Calculated properties

formula, symmetry, method, magnetic moment [μB/atom]
Ti₃InAl₄N₈, No. 156, PBEsol, 0.16